First-principles data

## interstitial O in amorphous Ga-Zn oxide (Ga:Zn = 1:1), at a site where it rests at charge 0 as a peroxide ion, with O bonded to Zn at 1.99 Å, Ga at 2.01 Å, and O bonded to Ga at 1.89 Å
HISS results
remark: a learned potential made the glass; not checked against measurements, and a related check on crystals missed; a single hole may be bound too weakly; one site in one model; includes a lasting rearrangement of the glass
charge-state transition level (-/0) under the CBM: 1.41 eV
charge-state transition level (2-/-) under the CBM: 1.94 eV
acceptor ionization energy (-/0): 2.46 eV
charge-state transition level (2-/-) referenced to the VBM: 1.93 eV

## ZnO (P63mc) with Ta on 2.08% of the Zn sites (8.8×10²⁰ cm⁻³), periodic array of neutral dopants, at the undoped r2SCAN lattice, site symmetry 3m
r2SCAN meta-GGA results
remark: not checked against measurements
c-axis lattice strain upon cell relaxation: 1.596 %
relative change in lattice parameter perpendicular to c at zero stress: -0.087 %
dopant lattice expansion coefficient β = (Δa/a)/N: 5.37 Å³
theoretical band gap change due to dopant-induced lattice strain alone: -0.042 eV